DFT results

- film of cubic NaCl(100) on tetragonal Rb₂HgO₂(001), lattice match 2: r2SCAN+rVV10 work of separation per unit area 0.183 J m⁻², shortest interatomic distance across the interface 2.30 Å, interface dipole (ID) 1.10 eV
- Fm-3m Be2C(111) on F-43m SiC(111)B: r2SCAN+rVV10 work of separation per unit area 2.70 J m⁻², shortest interatomic distance across the interface 1.75 Å, interface dipole (ID) 0.133 eV
- Ta2N3F (space group C2/m): DFT (r2SCAN) mean atomic volume 13.7 Å3/atom
- film of hexagonal MoSe₂(0001) on β-NaN₃(011̄2): r2SCAN+rVV10 work of separation per unit area 0.250 J m⁻², shortest interatomic distance across the interface 3.28 Å, interface dipole (ID) 0.211 eV
- 1L-MoSSe (Se side down)/Y(0001): r2SCAN+rVV10 with HSE06 band edges (remark: this method failed a lab check: a barrier's change between two contacts, against spectra) Schottky barrier height for electrons 0.655 eV, Schottky barrier height for holes 1.29 eV
- P42/nmc ZrO2(001) on P3121 Te(10-10), fit 2: r2SCAN+rVV10 with HSE06 band edges VBO (ZrO₂ relative to Te) -3.79 eV, CBO (ZrO₂ relative to Te) 1.49 eV
- film of cubic AlP(110) on trigonal Cs₂PtC₂(101̄0): r2SCAN+rVV10 work of separation per unit area 0.342 J m⁻², shortest interatomic distance across the interface 3.59 Å, interface dipole (ID) 2.67 eV
- cubic AlP(110) covered by orthorhombic PbO(100): r2SCAN+rVV10 with HSE06 band edges VBO (PbO relative to AlP) 0.531 eV, CBO (PbO relative to AlP) 1.17 eV
- film of bcc Nb(100) on rhombohedral InF₃(112̄0): r2SCAN+rVV10 (remark: this method failed a lab check: work of separation) work of separation per unit area 2.84 J m⁻²
- K/InGaAs₂(001) stack: r2SCAN with HSE06 band edges (remark: this method failed a lab check: a barrier's change between two contacts on one III–V crystal; this method failed a lab check: a barrier's change between two nitrides or other such compounds on Si or Ge) Schottky barrier height for electrons -0.192 eV, Schottky barrier height for holes 0.711 eV
- Zn2Mn3Cr4SbSe3S5 (space group P31m): DFT (r2SCAN) (remark: the magnetic order is undecided) maximum on-site magnetic moment 4.32 μB, magnetisation μ0M 1.07 T, magnitude of the spin polarization at the Fermi level 91 %, min(E_non-FM) − EFM 1.4 meV per magnetic atom
- Fm-3m YSb(100) on F-43m AlSb(100): r2SCAN+rVV10 with HSE06 band edges (remark: this method failed a lab check: a barrier's change between two metals on one substrate) Schottky barrier height for electrons 1.47 eV, Schottky barrier height for holes 0.0838 eV
- amorphous SiO2/HfO2 with an oxide layer of P: DFT (r2SCAN) (remark: a learned potential made the glass) formation energy E_f per cation (crystalline oxide reference) -0.727 eV
- Pnma LaCrO3(100) on R3m BaTiO3(11-20): r2SCAN+rVV10 with HSE06 band edges VBO (LaCrO₃ relative to BaTiO₃) 0.811 eV, CBO (LaCrO₃ relative to BaTiO₃) 1.55 eV
- InAs0.1875P0.8125/In0.875Al0.125As0.625P0.375 on InP(001): HSE06+SOC CBO (In₀.₈₇₅Al₀.₁₂₅As₀.₆₂₅P₀.₃₇₅ relative to InAs₀.₁₈₇₅P₀.₈₁₂₅) -0.0351 eV, VBO (InAs₀.₁₈₇₅P₀.₈₁₂₅ relative to In₀.₈₇₅Al₀.₁₂₅As₀.₆₂₅P₀.₃₇₅) -0.168 eV, calculated bandgap of InAs₀.₁₈₇₅P₀.₈₁₂₅ 1.17 eV, calculated bandgap of In₀.₈₇₅Al₀.₁₂₅As₀.₆₂₅P₀.₃₇₅ 0.963 eV
- Pm-3n Nb3Pt(110) on Pnma Rb2ZnCl4(010): r2SCAN+rVV10 (remark: this method failed a lab check: work of separation) work of separation per unit area 1.03 J m⁻²
- P42/mnm SnO2(110) on P42/mnm ZnF2(110): r2SCAN+rVV10 with HSE06 band edges VBO (SnO₂ relative to ZnF₂) 1.13 eV, CBO (SnO₂ relative to ZnF₂) -2.17 eV
- Ca0.5Pb0.5TiO3/NaSbO3 on LSAT(001): a dielectric-dependent hybrid+SOC VBO (Ca₀.₅Pb₀.₅TiO₃ relative to NaSbO₃) 2.44 eV, calculated bandgap of Ca₀.₅Pb₀.₅TiO₃ 2.20 eV, calculated bandgap of NaSbO₃ 3.63 eV
- P-3m1 CaMg2N2(0001) on Pnma GeSe(100): r2SCAN+rVV10 work of separation per unit area 0.795 J m⁻², shortest interatomic distance across the interface 1.83 Å, interface dipole (ID) -1.21 eV
- AlB2-type YSi₂(101̄1) contact to orthorhombic InGaN₂(100) [wurtzite (11-20)], lattice match 2: r2SCAN+rVV10 with HSE06 band edges (remark: this method failed a lab check: a barrier's change between two metals on one substrate) Schottky barrier height for electrons -0.0632 eV, Schottky barrier height for holes 1.66 eV
- Ca₂Mn₂ZnAs₂O₂ (space group I4/mmm, #139): DFT (r2SCAN) maximum on-site magnetic moment 3.82 μB, magnetisation μ0M 0.00 T, min(E_non-FM) − EFM -522 meV per magnetic atom
- CaGeN2 (space group I-42d), partner: Ag(111): DFT (r2SCAN) r2SCAN work of adhesion to Ag(111) 0.71 J m⁻², Wad/W_coh with Ag(111) (r2SCAN) 0.39, specific interfacial energy in contact with silver (111) using the r2SCAN functional 1.79 J m⁻²
- P-6m2 ZrTe(10-11) on Fm-3m CaO(100), fit 2: r2SCAN+rVV10 shortest interatomic distance across the interface 2.15 Å, interface dipole (ID) 2.63 eV
- film of cubic RbI(110) on rhombohedral RbLaO₂(101̄4): r2SCAN+rVV10 work of separation per unit area 0.287 J m⁻², shortest interatomic distance across the interface 2.90 Å, interface dipole (ID) 0.674 eV